First-principles data

When LaMnSb2 in No. 129 is calculated with DFT (r2SCAN), the calculated bandgap is 0.00 eV.

When Lu3SeSF5 in No. 186 is calculated with r2SCAN+rVV10, the calculated bandgap is 3.03 eV.

When bismuth bromide (BiBr3) in No. 194 is calculated with hybrid DFT (HSE06), the calculated bandgap is 3.56 eV.

When Lu4N2S3 in C2/m is calculated with DFT (r2SCAN), the calculated bandgap is 1.72 eV.

When GdPd6Hg in Fm-3m is calculated with DFT (r2SCAN), the calculated bandgap is 0.00 eV.

When TlLuO2 in R-3m is calculated with G0W0 with spin-orbit coupling, the calculated bandgap is 1.82 eV.

When bismuth oxysulfide (Bi2O2S) in No. 62 is calculated with DD-r2SCANH with spin-orbit coupling, the calculated bandgap is 1.41 eV.

We ran DFT (r2SCAN) on lutetium oxychloride (LuOCl) in No. 12 and found that its calculated bandgap is 5.23 eV.

When K3ReO4 in No. 121 is calculated with hybrid DFT (HSE06), the calculated bandgap is 3.48 eV.

When LiFeS2 in No. 122 is calculated with hybrid DFT (HSE06), the calculated bandgap is 2.56 eV.

We ran hybrid DFT (HSE06) on thorium nitride bromide (ThNBr) in No. 129 and found that its calculated bandgap is 3.67 eV.

Experiment gives GeSe2 (amorphous) an optical gap of 2.18 eV (298 K, Tauc gap). When cristobalite-like germanium diselenide in No. 122 is calculated with hybrid DFT (HSE06), the calculated bandgap is 2.37 eV.

When CsGaF3 in No. 225 is calculated with hybrid DFT (HSE06), the calculated bandgap is 5.55 eV.

We ran DFT-PBE on K3LiPt2O6 in No. 12 (spin-unpolarized) and found that its calculated bandgap is 1.67 eV.

When YPb in No. 221 is calculated with DFT-PBE, the calculated bandgap is 0.00 eV.

We ran DD-r2SCANH with spin-orbit coupling on pentalithium gallate (Li5GaO4) in No. 61 and found that its calculated bandgap is 7.69 eV.

When CdCO3 in Pnma is calculated with hybrid DFT (HSE06), the calculated bandgap is 4.74 eV.

When Bi2CdMnO6 in R3 is calculated with hybrid DFT (HSE06), the calculated bandgap is 2.06 eV.

When K2Mo3As3 in No. 187 is calculated with DFT-PBE, the calculated bandgap is 0.00 eV.

When lead zinc tungstate (Pb2ZnWO6) in No. 146 is calculated with DD-r2SCANH with spin-orbit coupling, the calculated bandgap is 3.92 eV.

We ran hybrid DFT (HSE06) on NbSCl in No. 11 and found that its calculated bandgap is 0.00 eV.

We ran r2SCAN+rVV10 on potassium phosphide (K3P) in No. 194 and found that its calculated bandgap is 0.59 eV.

When CuFeO(OH)2F in Cc is calculated with hybrid DFT (HSE06), the calculated bandgap is 3.59 eV.

We ran hybrid DFT (HSE06) on BAsO3 in No. 9 and found that its calculated bandgap is 5.39 eV.